## tungsten disilicide in I4/mmm, No. 139, migration of the F interstitial
DFT (r2SCAN) results
remark: not checked against measurements
migration barrier for diffusion within the (001) plane (without zero-point energy): 0.43 eV
migration barrier for diffusion within the (001) plane (with zero-point energy): 0.41 eV